Relaxed structures from a DFT study of one Nb atom on free-standing monolayer GaSe with one Se vacancy in the upper face

They can include metastable forms and reference structures, such as a clean host or a free molecule. Learned potentials proposed many of the starting structures, and made any amorphous part.

A slab (Ga32NbSe31, net moment 3 μB), relaxed in r2SCAN+rVV10:
64
Lattice="15.0029 0 0 -7.5014 12.9929 0 0 0 19" pbc="T T F"
Se -1.859 3.329 7.03
Se 5.526 9.638 6.957
Se -5.549 9.721 7.031
Se 3.606 12.961 6.957
Se 1.859 3.36 7.097
Se -3.72 6.515 7.126
Se -3.663 12.924 7.097
Se 7.465 0.021 7.157
Se 5.611 3.24 7.23
Se 9.388 3.258 7.156
Se 0.011 6.497 7.193
Se 3.75 6.456 7.157
Se 7.515 6.503 7.156
Se 1.863 9.738 7.154
Se -1.871 9.756 7.194
Se 7.245 12.846 7.609
Nb 1.885 1.089 8.153
Ga 3.778 10.845 8.22
Ga 9.36 1.067 8.284
Ga 12.706 1.255 8.287
Ga 7.521 4.343 8.318
Ga 11.286 4.36 8.278
Ga -1.863 7.588 8.328
Ga 1.899 7.58 8.321
Ga 5.603 7.574 8.283
Ga 9.417 7.596 8.278
Ga 7.438 10.378 8.288
Ga 0.012 10.85 8.321
Ga 5.625 1.078 8.395
Ga -0.05 4.327 8.356
Ga 3.746 4.335 8.394
Ga -3.78 10.789 8.356
Ga 0.246 0.143 10.203
Ga 2.488 1.437 10.57
Ga 9.465 1.083 10.724
Ga 13.118 1.243 10.677
Ga 7.54 4.354 10.739
Ga 11.308 4.361 10.721
Ga 1.931 7.611 10.747
Ga 9.429 7.615 10.721
Ga 5.669 7.658 10.724
Ga 7.634 10.74 10.677
Ga 0.054 10.862 10.747
Ga 3.856 10.889 10.672
Ga 5.701 1.063 10.83
Ga 0.043 4.325 10.802
Ga 3.77 4.407 10.83
Ga -1.844 7.598 10.754
Ga -3.735 10.869 10.803
Se 1.967 9.799 11.846
Se 7.605 0.013 11.94
Se 11.348 0.028 11.885
Se 5.672 3.276 11.915
Se 9.429 3.263 11.861
Se -3.721 6.515 11.894
Se 0.048 6.53 11.898
Se 7.539 6.536 11.86
Se 3.813 6.582 11.94
Se -1.823 9.771 11.897
Se 5.698 9.816 11.885
Se 3.831 0.005 12.043
Se -1.86 3.316 11.965
Se 1.919 3.316 12.043
Se -5.561 9.726 11.965

A slab (Ga32NbSe31, net moment 3 μB), relaxed in r2SCAN+rVV10:
64
Lattice="15.0029 0 0 -7.5014 12.9929 0 0 0 19" pbc="T T F"
Se -7.345 12.9 5.716
Se 1.963 3.336 6.517
Se -5.531 9.616 6.49
Se 5.593 9.622 6.516
Se -3.591 12.972 6.489
Se 5.753 3.223 6.612
Se 7.587 6.398 6.612
Se -1.781 9.688 6.585
Se -3.617 6.33 6.689
Se 0.052 6.458 6.653
Se 3.806 6.463 6.667
Se 1.933 9.716 6.651
Se 0.21 12.959 6.69
Se 9.575 3.134 6.755
Se 4.228 12.979 7.148
Ga 1.788 0.983 7.198
Se -1.626 2.841 7.151
Ga 7.54 10.953 7.198
Ga -3.695 10.794 7.63
Ga 5.748 1.049 7.732
Ga 9.467 7.489 7.732
Ga 0.113 4.306 7.849
Ga 3.836 4.272 7.761
Ga 7.64 4.251 7.79
Ga -1.808 7.547 7.803
Ga 5.719 7.532 7.76
Ga 1.915 7.555 7.809
Ga 3.825 10.739 7.845
Ga 0.06 10.783 7.801
Ga 9.632 0.973 7.921
Ga 11.472 4.166 7.923
Nb 14.449 0.321 8.366
Ga 1.403 1.047 9.936
Ga 7.295 11.254 9.935
Ga -3.821 10.868 10.036
Ga 5.555 1.091 10.148
Ga 9.333 7.638 10.148
Ga 3.743 4.292 10.191
Ga 7.451 4.361 10.22
Ga -1.878 7.619 10.241
Ga 1.861 7.587 10.248
Ga 5.656 7.605 10.19
Ga -0.037 10.81 10.239
Ga 9.311 1.04 10.323
Ga 13.084 1.109 10.346
Ga 0.093 4.426 10.282
Ga 11.255 4.41 10.326
Ga 3.711 10.7 10.278
Se 3.486 0.083 11.042
Se 9.173 9.934 11.042
Se 1.868 3.141 11.313
Se 3.771 6.485 11.338
Se -1.99 9.81 11.339
Se 5.713 9.807 11.308
Se 5.615 3.229 11.373
Se 7.513 6.516 11.373
Se -3.799 6.611 11.415
Se -0.122 12.977 11.414
Se 9.349 3.263 11.456
Se -0.01 6.558 11.472
Se 1.815 9.722 11.47
Se -1.869 3.327 11.56
Se 3.687 12.948 11.559
Ga 11.224 2.176 13.284

A slab (Ga32NbSe31, net moment 3 μB), relaxed in r2SCAN+rVV10:
64
Lattice="15.0029 0 0 -7.5014 12.9929 0 0 0 19" pbc="T T F"
Se -7.412 12.941 6.526
Se 3.865 0.012 7.155
Se 1.894 3.381 7.189
Se 9.423 9.639 7.155
Se 5.52 9.662 7.19
Se 5.706 3.257 7.269
Se 7.533 6.422 7.269
Se -0.014 6.491 7.318
Se 3.737 6.504 7.305
Se -1.832 9.719 7.259
Se 1.873 9.759 7.318
Se 7.67 0.004 7.373
Se 9.523 3.163 7.428
Se 11.332 6.348 7.373
Se 11.687 0.03 7.944
Ga 1.788 1.05 7.902
Se 13.318 2.855 7.943
Ga 7.485 10.919 7.903
Ga -3.742 10.822 8.294
Ga 5.707 1.091 8.402
Ga 3.793 4.319 8.408
Ga 5.657 7.547 8.408
Ga 9.41 7.504 8.402
Ga 7.584 4.283 8.48
Ga -1.867 7.577 8.487
Ga 1.852 7.592 8.475
Ga 0.006 10.821 8.487
Ga 0.064 4.369 8.561
Ga 3.749 10.752 8.562
Ga 9.545 1.039 8.661
Ga 11.374 4.206 8.66
Nb 14.375 0.361 9.115
Ga 1.478 1.151 10.523
Ga 7.242 11.137 10.524
Ga -3.863 10.891 10.698
Ga 5.531 1.139 10.822
Ga 3.715 4.35 10.836
Ga 5.592 7.599 10.836
Ga 9.28 7.632 10.822
Ga 7.469 4.349 10.917
Ga -1.941 7.646 10.926
Ga 1.792 7.626 10.918
Ga -0.091 10.85 10.926
Ga 12.845 1.244 11.02
Ga -0.046 4.444 10.982
Ga 3.629 10.81 10.983
Ga 9.234 1.125 11.067
Ga 11.144 4.433 11.067
Se 3.445 0.114 11.698
Se 9.125 9.952 11.698
Se 1.83 3.193 11.932
Se 5.65 9.81 11.932
Se 5.56 3.271 12.032
Se 3.707 6.521 12.004
Se 7.448 6.542 12.032
Se -2.053 9.846 12.013
Se 7.304 0.014 12.112
Se 11.141 6.66 12.112
Se 9.278 3.305 12.209
Se -1.945 3.384 12.225
Se -0.069 6.598 12.15
Se 1.752 9.752 12.151
Se 3.597 12.984 12.225
Ga 14.89 0.066 12.474

A slab (Ga32NbSe31, net moment 3 μB), relaxed in r2SCAN+rVV10:
64
Lattice="15.0029 0 0 -7.5014 12.9929 0 0 0 19" pbc="T T F"
Se -5.6 9.71 6.949
Se -3.708 12.986 6.948
Se 1.856 3.303 6.996
Se 3.732 6.507 7.037
Se 5.568 9.733 6.997
Se 7.527 0.016 7.096
Se 11.285 0.009 7.141
Se 9.391 3.239 7.14
Se 13.136 3.213 7.143
Se 5.621 3.26 7.061
Se -0.022 6.5 7.073
Se 7.488 6.494 7.061
Se 11.25 6.466 7.096
Se -1.881 9.748 7.057
Se 1.861 9.761 7.074
Se -7.459 12.967 7.074
Ga 1.965 1.124 8.145
Ga 7.51 10.728 8.146
Ga 5.603 1.079 8.193
Ga -0.003 4.332 8.228
Ga 3.723 4.344 8.191
Ga 7.486 4.339 8.235
Ga -1.89 7.59 8.224
Ga 1.863 7.585 8.206
Ga 5.6 7.596 8.191
Ga 9.368 7.6 8.193
Ga -3.784 10.846 8.157
Ga -0.017 10.833 8.225
Ga 3.748 10.829 8.228
Ga 9.404 1.072 8.279
Ga 11.274 4.313 8.279
Ga 13.243 1.014 8.373
Ga 5.527 1.092 10.625
Ga 1.824 1.173 10.572
Ga 3.719 4.356 10.625
Ga 1.851 7.592 10.633
Ga 5.588 7.593 10.626
Ga 9.318 7.66 10.625
Ga 7.397 10.825 10.573
Ga -3.836 10.876 10.599
Ga 9.281 1.102 10.716
Ga 0.038 4.382 10.67
Ga 7.455 4.357 10.662
Ga 11.186 4.406 10.716
Ga -1.909 7.619 10.651
Ga -0.051 10.836 10.652
Ga 3.726 10.768 10.671
Ga 14.582 0.243 10.864
Nb 12.452 1.472 10.854
Se 3.647 0.032 11.779
Se 7.394 0.014 11.815
Se 1.877 3.283 11.832
Se 5.579 3.259 11.792
Se 3.721 6.513 11.794
Se 7.468 6.531 11.792
Se -0.018 6.555 11.817
Se 11.186 6.584 11.816
Se 1.816 9.73 11.816
Se 5.597 9.725 11.832
Se -1.956 9.792 11.784
Se 9.297 9.817 11.78
Se 9.323 3.279 11.873
Se -1.864 3.529 12.05
Se 3.514 12.842 12.052

A slab (Ga32NbSe31, net moment 3 μB), relaxed in r2SCAN+rVV10:
64
Lattice="15.0029 0 0 -7.5014 12.9929 0 0 0 19" pbc="T T F"
Nb 7.814 10.879 6.328
Se 0.048 0.048 7.718
Se 3.798 0.008 7.781
Se 1.878 3.307 7.809
Se 5.6 9.738 7.843
Se 7.523 0.003 7.901
Se 9.396 3.229 7.9
Se 13.144 3.189 7.937
Se 5.638 3.252 7.871
Se -0.031 6.495 7.877
Se 3.736 6.51 7.877
Se 7.481 6.473 7.871
Se 11.244 6.459 7.918
Se -1.872 9.744 7.854
Se 1.853 9.74 7.865
Se 3.763 12.968 7.929
Se -5.56 9.69 7.951
Ga 1.947 1.131 8.953
Ga 5.631 1.086 9.026
Ga 3.748 4.336 9.015
Ga 7.513 4.302 9.048
Ga 1.843 7.581 9.037
Ga 5.61 7.566 9.043
Ga -0.006 10.82 9.042
Ga -3.669 10.902 9.027
Ga 13.154 1.01 9.116
Ga 9.39 1.074 9.082
Ga 0.011 4.334 9.057
Ga 11.274 4.285 9.086
Ga 9.343 7.467 9.084
Ga -1.887 7.59 9.051
Ga 3.701 10.798 9.081
Ga 7.438 10.843 9.139
Ga 1.554 1.152 11.4
Ga 3.742 4.327 11.446
Ga 13.764 0.724 11.491
Ga 5.556 1.09 11.462
Ga 9.463 1.054 11.513
Ga 11.315 4.244 11.517
Ga -0.01 4.346 11.492
Ga 7.528 4.31 11.484
Ga -1.915 7.612 11.482
Ga 1.833 7.593 11.472
Ga 5.62 7.586 11.476
Ga 9.325 7.621 11.512
Ga -0.051 10.834 11.475
Ga 3.709 10.82 11.52
Ga -3.833 10.894 11.453
Ga 7.256 11.157 11.579
Se 3.552 0.074 12.536
Se 9.233 9.882 12.539
Se 7.476 0.009 12.607
Se -1.778 3.086 12.576
Se 1.874 3.277 12.624
Se 5.619 3.253 12.613
Se -0.043 6.524 12.634
Se 3.724 6.499 12.598
Se 7.482 6.485 12.643
Se 11.232 6.492 12.619
Se 1.809 9.746 12.646
Se -1.966 9.792 12.618
Se 3.916 12.989 12.575
Se 9.398 3.225 12.661
Se 5.567 9.717 12.672

A slab (Ga32NbSe31, net moment 3 μB), relaxed in r2SCAN+rVV10:
64
Lattice="15.0029 0 0 -7.5014 12.9929 0 0 0 19" pbc="T T F"
Se 2.013 3.437 6.827
Se 3.559 12.816 7.023
Se -3.75 6.534 7.115
Se 9.355 9.751 7.13
Se 7.463 0.015 7.219
Se 9.446 3.208 7.16
Se 5.686 3.259 7.18
Se -0.012 6.548 7.198
Se 3.778 6.526 7.161
Se 7.544 6.48 7.162
Se 1.824 9.729 7.162
Se 5.608 9.732 7.154
Se -1.932 9.812 7.182
Se 7.476 12.975 7.241
Se 3.671 0.09 7.292
Se -1.791 3.244 7.304
Ga 1.827 1.387 8.219
Ga 0.214 4.358 8.232
Ga 12.808 0.709 8.276
Ga 3.775 4.344 8.273
Ga 7.582 4.317 8.324
Ga 11.284 4.386 8.297
Ga -1.922 7.628 8.318
Ga 1.893 7.592 8.323
Ga 5.664 7.573 8.309
Ga 9.394 7.607 8.319
Ga 5.613 1.123 8.376
Ga 9.371 1.058 8.358
Ga 3.713 10.707 8.371
Ga 7.494 10.741 8.424
Ga -3.842 10.849 8.353
Ga -0.034 10.828 8.353
Nb -0.453 1.932 9.528
Ga 3.77 4.291 10.736
Ga 11.323 4.388 10.706
Ga 5.641 7.48 10.727
Ga -1.936 7.649 10.745
Ga 1.901 7.611 10.742
Ga 9.573 1.026 10.801
Ga 5.627 1.113 10.794
Ga 7.615 4.283 10.754
Ga 0.214 4.417 10.82
Ga 9.367 7.62 10.766
Ga 3.745 10.749 10.836
Ga -0.032 10.843 10.78
Ga -3.881 10.866 10.776
Ga 7.292 10.774 10.893
Ga 13.855 0.01 11.018
Ga 1.587 1.27 10.991
Se -1.73 3.162 11.559
Se 3.583 0.086 11.841
Se 7.546 0.02 11.908
Se 9.517 3.216 11.907
Se 5.689 3.275 11.908
Se 7.54 6.445 11.9
Se -3.748 6.525 11.93
Se 3.748 6.45 11.861
Se -0.016 6.571 11.858
Se 1.819 9.73 11.948
Se -1.954 9.813 11.917
Se 5.523 9.515 11.999
Se 9.282 9.781 11.969
Se 3.927 12.881 11.982
Se 2.005 3.416 12.173

A slab (Ga32NbSe31, net moment 3 μB), relaxed in r2SCAN+rVV10:
64
Lattice="15.0029 0 0 -7.5014 12.9929 0 0 0 19" pbc="T T F"
Se 0.096 0.491 5.842
Nb -0.05 1.95 7.589
Se 1.873 3.607 7.848
Se -1.926 3.607 7.901
Se 5.635 3.225 8.234
Se 9.381 3.216 8.207
Se 11.159 6.628 8.248
Se -0.041 6.718 8.151
Se 5.57 9.659 8.23
Se 1.845 9.784 8.233
Se 3.716 0.029 8.286
Se 7.55 0.022 8.287
Se 3.74 6.498 8.283
Se 7.484 6.499 8.295
Se -1.959 9.847 8.263
Se 9.229 9.902 8.302
Se 3.939 12.956 8.366
Ga -0.027 4.569 9.219
Ga 13.856 0.278 9.278
Ga 1.67 0.976 9.281
Ga 11.189 4.415 9.318
Ga 5.634 1.075 9.431
Ga 9.508 1.057 9.413
Ga 3.752 4.3 9.367
Ga 7.515 4.306 9.398
Ga 1.861 7.643 9.39
Ga -1.935 7.684 9.381
Ga 9.29 7.712 9.432
Ga -0.023 10.847 9.418
Ga 3.742 10.785 9.408
Ga 7.275 10.953 9.447
Ga 5.607 7.569 9.456
Ga -3.843 10.876 9.457
Ga 13.351 0.951 11.621
Ga 0.004 4.343 11.661
Ga 11.262 4.291 11.745
Ga 1.67 0.924 11.779
Ga 9.454 1.045 11.84
Ga 3.696 4.235 11.797
Ga 7.504 4.278 11.829
Ga -1.89 7.603 11.807
Ga 1.849 7.588 11.82
Ga 7.466 10.243 11.758
Ga 3.776 10.763 11.847
Ga 5.598 1.043 11.862
Ga 5.589 7.512 11.893
Ga 9.363 7.562 11.873
Ga -3.801 10.821 11.89
Ga -0.006 10.816 11.851
Se -1.823 3.156 12.761
Se 1.779 3.168 12.868
Se 11.265 6.444 12.941
Se -0.029 6.459 12.92
Se 3.927 12.972 12.913
Se 3.66 0.001 13.006
Se 5.598 3.223 12.98
Se 9.421 3.226 12.965
Se 3.685 6.405 12.961
Se 7.496 6.431 13.014
Se -1.894 9.743 13.011
Se 1.864 9.73 13.019
Se 0.031 12.987 12.996
Se 9.383 9.7 13.15
Se 5.563 9.652 13.158

A slab (Ga32NbSe31, net moment 3 μB), relaxed in r2SCAN+rVV10:
64
Lattice="15.0029 0 0 -7.5014 12.9929 0 0 0 19" pbc="T T F"
Se 1.697 3.031 5.938
Nb 0.597 2.518 7.863
Se -1.758 3.411 7.971
Se -5.562 9.708 8.042
Se -3.579 12.945 8.033
Se 9.318 3.247 8.137
Se -3.773 6.54 8.077
Se 7.411 6.522 8.106
Se -0.022 6.712 8.105
Se 5.497 9.802 8.113
Se 7.613 0.03 8.163
Se 5.427 3.228 8.201
Se 3.581 6.424 8.16
Se -1.864 9.808 8.224
Se 1.929 9.912 8.22
Se 0.235 0.086 8.651
Se 11.575 0.354 8.98
Ga 3.162 4.074 9.144
Ga 11.225 4.385 9.227
Ga 5.702 1.05 9.302
Ga 7.371 4.343 9.254
Ga 0.138 4.631 9.306
Ga -1.926 7.626 9.316
Ga 5.49 7.551 9.253
Ga 9.339 7.554 9.254
Ga 1.848 7.71 9.323
Ga 7.521 10.51 9.254
Ga -3.771 10.88 9.313
Ga 2.469 1.336 9.396
Ga 0.019 10.902 9.387
Ga 9.328 1.178 9.471
Ga 3.771 10.933 9.49
Ga 14.916 0.085 11.219
Ga 12.662 0.864 11.238
Ga 3.512 4.259 11.609
Ga -0.104 4.342 11.712
Ga 7.389 4.338 11.683
Ga 11.127 4.341 11.659
Ga -1.943 7.565 11.742
Ga 5.525 7.582 11.694
Ga 9.314 7.555 11.698
Ga 7.46 10.644 11.714
Ga 5.569 1.031 11.756
Ga 2.039 1.153 11.79
Ga 1.761 7.592 11.76
Ga -3.827 10.862 11.756
Ga -0.041 10.86 11.828
Ga 9.184 1.113 11.885
Ga 3.652 10.778 11.901
Se 12.98 3.053 12.528
Se 5.467 3.26 12.768
Se 3.654 6.442 12.799
Se 7.408 6.506 12.836
Se 11.125 0.011 12.939
Se 9.262 3.334 12.918
Se -0.105 6.486 12.944
Se 11.181 6.473 12.871
Se -1.956 9.739 12.883
Se 9.335 9.707 12.911
Se 1.71 3.253 12.992
Se 1.772 9.7 13.026
Se 5.594 9.709 12.97
Se -3.763 12.96 13.035
Se -0.125 12.987 13.062

A slab (Ga32NbSe31, net moment 3 μB), relaxed in r2SCAN+rVV10:
64
Lattice="15.0029 0 0 -7.5014 12.9929 0 0 0 19" pbc="T T F"
Se 0.305 0.118 6.78
Se 1.93 3.475 6.92
Se -3.526 12.942 6.924
Se 7.585 0.022 7.193
Se -1.893 3.33 7.184
Se 5.661 3.283 7.163
Se 0.002 6.55 7.184
Se 11.223 6.53 7.225
Se 3.815 6.627 7.22
Se -1.844 9.743 7.197
Se 9.359 9.77 7.239
Se 3.657 12.906 7.159
Se 9.394 3.26 7.262
Se 7.501 6.547 7.251
Se 1.922 9.767 7.265
Se 5.719 9.874 7.373
Nb 13.248 0.963 8.023
Ga 2.191 1.261 7.988
Ga 5.662 1.082 8.277
Ga 0.08 4.362 8.279
Ga 3.763 4.403 8.26
Ga -3.73 10.879 8.28
Ga 9.386 1.109 8.446
Ga 7.496 4.363 8.374
Ga 11.238 4.382 8.42
Ga -1.881 7.593 8.367
Ga 1.88 7.596 8.378
Ga 9.371 7.623 8.414
Ga 5.672 7.666 8.446
Ga 0.012 10.852 8.366
Ga 7.642 11.163 8.368
Ga 3.776 10.813 8.503
Ga 7.332 12.893 10.163
Ga 1.928 1.084 10.384
Ga 12.654 1.212 10.531
Ga 5.564 1.063 10.712
Ga -0.034 4.279 10.713
Ga 3.68 4.291 10.693
Ga -3.834 10.864 10.722
Ga 7.463 4.325 10.801
Ga -1.919 7.571 10.794
Ga 1.825 7.553 10.804
Ga 9.318 7.575 10.843
Ga -0.067 10.827 10.795
Ga 9.307 1.051 10.879
Ga 11.234 4.349 10.851
Ga 5.578 7.536 10.875
Ga 3.678 10.825 10.944
Ga 7.274 10.948 11.482
Se 3.638 0.04 11.819
Se 1.823 3.122 11.778
Se 5.557 3.226 11.875
Se 13.12 3.198 11.928
Se -0.049 6.434 11.917
Se 3.677 6.41 11.938
Se -1.965 9.756 11.911
Se 9.336 3.25 11.973
Se 7.467 6.466 12.012
Se 11.217 6.515 11.996
Se 1.763 9.712 11.99
Se 9.349 9.752 12
Se -0.106 12.985 11.965
Se 11.176 0.004 12.084
Se 5.405 9.596 12.22

A slab (Ga32NbSe31, net moment 5 μB), relaxed in r2SCAN+rVV10:
64
Lattice="15.0029 0 0 -7.5014 12.9929 0 0 0 19" pbc="T T F"
Se 1.838 3.281 6.643
Se 9.328 3.275 6.648
Se 5.578 9.759 6.645
Se 7.467 0 6.687
Se -0.034 6.525 6.716
Se 11.234 6.523 6.687
Se -5.614 9.751 6.674
Se 1.835 9.761 6.717
Se -3.752 12.979 6.675
Se 5.583 3.257 6.784
Se 3.711 6.518 6.775
Se 7.472 6.528 6.784
Se -1.911 9.764 6.805
Se 11.369 0.098 7.163
Se 13.103 3.097 7.164
Se 14.863 0.078 7.562
Ga 5.602 1.059 7.89
Ga 9.28 1.139 7.862
Ga 3.674 4.337 7.898
Ga 7.491 4.337 7.89
Ga 0.035 4.374 7.893
Ga 11.155 4.383 7.861
Ga -1.906 7.569 7.9
Ga 1.821 7.611 7.904
Ga 5.58 7.641 7.898
Ga 9.385 7.611 7.89
Ga 3.732 10.777 7.896
Ga -3.812 10.862 7.916
Ga -0.008 10.857 7.9
Ga 2.076 1.225 7.978
Ga 7.478 10.58 7.978
Nb 12.922 1.2 9.066
Ga 14.885 0.065 10.283
Ga 5.601 1.062 10.342
Ga 9.194 1.21 10.277
Ga 3.689 4.341 10.34
Ga 0.122 4.399 10.31
Ga 7.468 4.351 10.326
Ga 11.051 4.423 10.277
Ga -1.906 7.566 10.333
Ga 1.825 7.609 10.35
Ga 5.585 7.626 10.34
Ga 9.383 7.61 10.342
Ga 3.753 10.691 10.313
Ga -0.005 10.859 10.334
Ga 2.017 1.216 10.408
Ga 7.457 10.634 10.407
Ga -3.819 10.867 10.361
Se 11.333 0.115 10.931
Se 13.072 3.12 10.928
Se -1.902 9.759 11.446
Se 7.491 0.011 11.54
Se 5.588 3.258 11.458
Se -0.038 6.516 11.535
Se 3.714 6.516 11.476
Se 7.475 6.525 11.459
Se 11.237 6.497 11.54
Se 1.839 9.768 11.535
Se 3.782 0.004 11.592
Se 9.314 3.284 11.57
Se 9.39 9.715 11.592
Se 1.867 3.32 11.65
Se 5.56 9.714 11.65
Ga 13.463 0.894 12.357
